DFT results

Calculations on F6 In1 Sb1 (R-3) (under biaxial strain of -2.25% in the (0001) plane, other dimensions fixed) with SevenNet-0 (machine-learned potential) (remark: doubtful: it relaxed to a cell whose proportions differ from the given one's by over 8%) yield an E(ε) − E(0) of 0.823 meV atom⁻¹ and a mean in-plane stress σ$_∥$ (positive = tensile) of -0.290 GPa.
With revTPSS, we obtain for In$_4$Cd$_3$ intermetallic (R-3m) an electronic DOS in a window of about ±0.2 eV centered on the Fermi energy of 0.448 states/eV per atom.
Calculations on manganese tin silicide (Mn$_5$Sn$_2$Si) (Cmmm) with BEEF-vdW (remark: doubtful: the average over energy may be far from the value at the Fermi level itself, and can even change the other way) yield an electronic DOS in a window of about ±0.4 eV centered on the Fermi energy of 0.950 states/eV per atom.
Calculations on magnesium copper bismuth antimonide (Mg$_2$Cu$_2$BiSb) (P-4m2) with SevenNet-0 (machine-learned potential) yield an arithmetic mean of the Voigt and Reuss shear moduli of 19.83 GPa, an E$_{Hill}$ of 54.01 GPa, an elastic tensor component C$_{11}$ of 93.02 GPa, an elastic tensor component C$_{12}$ of 47.84 GPa, an elastic tensor component C$_{13}$ of 54.06 GPa and an elastic tensor component C$_{33}$ of 88.16 GPa.